Calculated properties

r2SCAN+rVV10 gives a surface Si atom (bonded to 3 N, and to Cl of the adsorbate; 0.3 Å below the adsorbate-free surface's top heavy atom) beside intact adsorbed AlMe2Cl on adsorbate-free β-Si3N4(0001) (adsorbed at an areal density of 0.67/nm²) (remark: the surface is metastable, as it has a lower form; at best metastable, as a reacted form is lower) a shortest Si–N bond of 1.68 Å, a distance from Si to its farthest bonded N neighbor of 1.76 Å and a length of the Si-Cl bond to the adsorbed species of 2.19 Å.
r2SCAN+rVV10 gives a Si atom (bonded to 2 N and 2 C) of intact adsorbed SiMe2(NMe2)2 on bare amorphous InGaZnO4 (coverage 0.86 per nm²) (remark: one small patch, and a learned potential made the glass) a shortest Si–N bond of 1.79 Å, a distance from Si to its farthest bonded N neighbor of 1.80 Å, a shortest Si–C bond of 1.85 Å, a distance from Si to its farthest bonded C neighbor of 1.87 Å and a height along the surface normal, measured from the adsorbate-free slab's topmost heavy atom of 1.4 Å.
r2SCAN+rVV10 gives a Si atom (in C6H18N3Si; bonded to 3 N, and to Ru of the surface) of reacted SiH(NMe2)3 (split into C6H18N3Si (on Ru) and H (on Ru)) on bare Ru(0001) (coverage 0.99 per nm²) (remark: other products may be lower) a shortest Si–N bond of 1.73 Å, a distance from Si to its farthest bonded N neighbor of 1.84 Å, a bond length between adsorbate Si and surface Ru of 2.36 Å and a height along the surface normal, measured from the adsorbate-free slab's topmost heavy atom of 2.1 Å.
r2SCAN+rVV10 gives a Si atom (in C6H18N3Si; bonded to 3 N, and to O of the surface) of the adsorbed product of the step O-H* + SiH(NMe2)3 → O-Si(NMe2)3* + H2 on α-cristobalite SiO2(101) with 4.9 single silanols per nm² (coverage 0.61 per nm²) (remark: the product may have lower forms) a shortest Si–N bond of 1.70 Å, a distance from Si to its farthest bonded N neighbor of 1.76 Å, a bond length between adsorbate Si and surface O of 1.64 Å and a height along the surface normal, measured from the adsorbate-free slab's topmost heavy atom of 1.6 Å.
r2SCAN+rVV10 gives a Si atom (bonded to 2 N and 2 C) of intact adsorbed SiMe2(NMe2)2 on adsorbate-free (111) surface of CoSi2 with Si/Co/Si as its top three atomic layers (adsorbed at an areal density of 0.91/nm²) a shortest Si–N bond of 1.83 Å, a distance from Si to its farthest bonded N neighbor of 1.84 Å, a shortest Si–C bond of 1.86 Å, a distance from Si to its farthest bonded C neighbor of 1.87 Å and a height along the surface normal, measured from the adsorbate-free slab's topmost heavy atom of 2.9 Å.